DFT results

Task: estimate the HSE06@PBE result for S1 Se2 Te1 Zn4 [I-4] (+2.25% uniaxial strain along [100], other dimensions held).
Answer: theoretical band gap 1.95 eV

Task: estimate the MACE-MPA-0 (machine-learned potential) result for Ba2 O6 Sn1 Ti1 [Pmm2] (+1.5% biaxial strain in the (001) plane, other dimensions held).
Answer: energy relative to the unstrained cell 6.305 meV/atom and mean in-plane stress, positive in tension 4.608 GPa

Task: estimate the LDA result for alpha-SnO (+2.4% uniaxial strain along [001], other dimensions held).
Answer: density of states within about 0.2 eV of the Fermi level 0.051 states/eV per atom, energy relative to the unstrained cell 0.958 meV/atom and uniaxial stress, positive in tension 1.018 GPa

Task: estimate the PBE result for B1 Co1 Fe1 [Ima2] (-3% biaxial strain in the (001) plane, other dimensions held).
Answer: net magnetic moment 0.96 μB/atom

Q: What does PBE+U give for Eu5 Ni1 Pb3 [P63/mcm]?
A: The formation energy is -0.37 eV/atom.

Task: estimate the r²SCAN result for MoCr2Pb6 [C222] (remark: not the ground state).
Answer: net magnetic moment 1.00 μB/atom

Task: estimate the r2SCAN+rVV10 result for Mo3 Se2 Te6 W1 [Pm] (remark: doubtful: it includes the strain energy of another functional's geometry).
Answer: formation energy -0.35 eV/atom

Q: What does GFN1-xTB (tight binding) give for zinc-blende SiGe (+1.6% biaxial strain in the (110) plane, other dimensions held)?
A: The theoretical band gap is 0.34 eV.
In experiments on Si0.5Ge0.5 (alloy, amorphous), the optical gap is 1.45 eV (film, hydrogenated a-Si,Ge:H, about 50 at.% Ge, glow discharge, Tauc plot).

Q: What does PBE give for Cu2 Mg1 O4 V1 [P-6m2] (-1% biaxial strain in the (0001) plane)?
A: The lattice constant a is 3.275 Å, the lattice constant c is 9.989 Å, the density is 4.768 g/cm³, the mean distance to the nearest neighbour is 1.928 Å, the shortest distance from V to its first shell of neighbours is 1.874 Å and the longest distance from V to its first shell of neighbours is 1.891 Å.

Q: What does PBE give for S1 Te1 W1 [P-3m1]?
A: The theoretical smallest direct gap is 1.518 eV.

Q: What does PBEsol give for θ-CuGa2 (+1.5% biaxial strain in the (001) plane) (remark: doubtful)?
A: The energy relative to the unstrained cell is 3.471 meV/atom.

Q: What does PBEsol give for Hf3O [P312] (on the lattice of Ti3O)?
A: The mean distance to the nearest neighbour is 2.109 Å and the mean distance from the Hf site to its 2 nearest neighbours is 2.110 Å.